We ran WC on a sheet of MoO₃ (molybdenum trioxide) (ε_biax = +1% in plane) and found that its energy difference ΔE with respect to the unstrained lattice is 1.914 meV/atom and its average in-plane stress σ2D (+ tensile, − compressive) is 1.732 N/m. We ran GFN1-xTB (tight binding) on In₃Ga₂Al₂P₇ (R3m) (+2.4% (101̄0) biaxial strain) and found that its energy difference ΔE with respect to the unstrained lattice is 10.49 meV/atom and its average in-plane normal stress (+ tensile, − compressive) is 2.914 GPa. We ran PBE on Hg₂Zn₂S₃Te (P3m1) (shear strain of +4.5% between the [11̄00] and [0001] directions) and found that its energy difference ΔE with respect to the unstrained lattice is 2.266 meV/atom and its τ_shear is 0.659 GPa. We ran rigid-ion Morse (force field) on Ba₂ZrTiO₆ (P4/mmm) (under uniaxial strain of +1.2% in the [100] direction) and found that its energy difference ΔE with respect to the unstrained lattice is 1.585 meV/atom and its σ (uniaxial, tension positive) is 3.048 GPa. We ran PBEsol on HfZr₃O₈ (Amm2) (under uniaxial strain of +0.5% in the [100] direction) and found that its energy difference ΔE with respect to the unstrained lattice is 0.195 meV/atom and its σ (uniaxial, tension positive) is 1.238 GPa. When a sheet of ZnIn₂S₄ (zinc indium sulfide) (ε_biax = -2.4% in plane) is calculated with PBE, the energy difference ΔE with respect to the unstrained lattice is 13.20 meV/atom and the average in-plane stress σ2D (+ tensile, − compressive) is -4.489 N/m. When Mg₃Zn₅O₈ (Pm) (under uniaxial strain of +1% in the [001] direction) is calculated with rigid-ion Morse (force field), the energy difference ΔE with respect to the unstrained lattice is 0.386 meV/atom and the σ (uniaxial, tension positive) is 1.061 GPa. We ran PBE on WMoO₆ (P2₁/m) (under uniaxial strain of +1.5% in the [001] direction) and found that its energy difference ΔE with respect to the unstrained lattice is 1.043 meV/atom and its σ (uniaxial, tension positive) is 1.758 GPa. When tausonite (strontium titanate) (-0.75% (001) biaxial strain) is calculated with r2SCAN, the energy difference ΔE with respect to the unstrained lattice is 1.786 meV/atom and the average in-plane normal stress (+ tensile, − compressive) is -3.075 GPa. When InGa3O6 (R3) (+0.75% uniaxial strain along [0001]) is calculated with PET-OMAD-S (machine-learned potential), the energy difference ΔE with respect to the unstrained lattice is 0.439 meV/atom and the σ (uniaxial, tension positive) is 1.792 GPa. When MnCo7 (Cmm2) (+1% uniaxial strain along [100]) is calculated with MACE-MPA-0 (machine-learned potential), the energy difference ΔE with respect to the unstrained lattice is 0.671 meV/atom and the σ (uniaxial, tension positive) is 1.921 GPa. We ran PBEsol on Hg₃Zn₃S₅Se (P3m1) (+1% (0001) biaxial strain) and found that its energy difference ΔE with respect to the unstrained lattice is 1.314 meV/atom and its average in-plane normal stress (+ tensile, − compressive) is 0.954 GPa. We ran PBEsol on SnMgSiGeN₄ (Cm) (+1% (001) biaxial strain) and found that its energy difference ΔE with respect to the unstrained lattice is 1.882 meV/atom and its average in-plane normal stress (+ tensile, − compressive) is 2.534 GPa. We ran PBE on In₃GaAs₂Sb₂ (P4̄m2) (+0.75% (001) biaxial strain) and found that its energy difference ΔE with respect to the unstrained lattice is 0.693 meV/atom and its average in-plane normal stress (+ tensile, − compressive) is 0.483 GPa. We ran rigid-ion Morse (force field) on TiSiO₄ (titanium orthosilicate) (Pmma) (+1.5% (001) biaxial strain) and found that its energy difference ΔE with respect to the unstrained lattice is 2.556 meV/atom and its average in-plane normal stress (+ tensile, − compressive) is 1.363 GPa. We ran Tersoff (force field) on low cristobalite (silica) (under uniaxial strain of -1% in the [001] direction) and found that its energy difference ΔE with respect to the unstrained lattice is 0.224 meV/atom and its σ (uniaxial, tension positive) is -0.468 GPa. We ran PBE on TlIn₃SbBi₃ (Amm2) (+3% (001) biaxial strain) (remark: doubtful) and found that its energy difference ΔE with respect to the unstrained lattice is 8.256 meV/atom. When PdAuSn₂ (P3̄m1) (under uniaxial strain of +1.5% in the [0001] direction) is calculated with PET-OMat-S (machine-learned potential), the energy difference ΔE with respect to the unstrained lattice is 0.835 meV/atom and the σ (uniaxial, tension positive) is 0.701 GPa. We ran SevenNet-l3i5 (machine-learned potential) on InGaAl₄P₆ (C222) (under uniaxial strain of -1.5% in the [010] direction) and found that its energy difference ΔE with respect to the unstrained lattice is 1.028 meV/atom and its σ (uniaxial, tension positive) is -0.999 GPa. We ran PET-OMat-S (machine-learned potential) on Ru₃Ni (P6̄m2) (+3% (0001) biaxial strain) and found that its energy difference ΔE with respect to the unstrained lattice is 34.70 meV/atom and its average in-plane normal stress (+ tensile, − compressive) is 13.04 GPa. When Ti₄GeSi₇ (C2) (shear strain of +3.6% between the [001] and [010] directions) is calculated with SevenNet-0 (machine-learned potential), the energy difference ΔE with respect to the unstrained lattice is 2.564 meV/atom and the τ_shear is 1.562 GPa. We ran LDA on GaAlNP (P3m1) (-1% (0001) biaxial strain) and found that its energy difference ΔE with respect to the unstrained lattice is 2.363 meV/atom and its average in-plane normal stress (+ tensile, − compressive) is -2.662 GPa. We ran PBE+D4 on NaMgSb (P4/nmm) (-2.4% (001) biaxial strain) and found that its energy difference ΔE with respect to the unstrained lattice is 6.949 meV/atom and its average in-plane normal stress (+ tensile, − compressive) is -1.741 GPa. When vacancy-ordered double perovskite Cs2PbCl6 (Fm-3m) (+2.25% uniaxial strain along [111], other dimensions held) is calculated with RPBE, the energy difference ΔE with respect to the unstrained lattice is 1.172 meV/atom and the σ (uniaxial, tension positive) is 0.446 GPa.